Simulation summary

We ran HSE06 on V_Ge near the fully strained Si0.5Ge0.5/Si(001) heterointerface (d_int = 0.7 Å in Si0.5Ge0.5 (interface #1), 1NN shell: 1 Ge, 3 Si) (remark: one site in one model; a nearby site is lower; a lower state of another sort isn't counted; includes a wider rearrangement of the stack; this method missed its lab check; includes rebonding) and found that its defect transition level above the valence band of Si0.5Ge0.5 for charge -1 → -2, without lattice relaxation after the transition is 0.78 eV, its E_relax after vertical transition (-1 → -2) is 0.30 eV, its defect transition level above the valence band of Si0.5Ge0.5 for charge -2 → -1, without lattice relaxation after the transition is 0.24 eV, its E_relax after vertical transition (-2 → -1) is 0.24 eV and its ΔQ (-1/-2) is 24.8 amu^½ Å.